Computed values

the (010) ordered In0.8Ga0.2Te0.6Se0.4 surface in R3m (6.3 Å slab) was studied in DFT-LDA, where its work function Φ equals 4.6 eV.
Within r2SCAN+rVV10, the (001) Ni5 P1 Pt6 surface in Immm (17.2 Å slab) is found to have a work function Φ of 5.3 eV.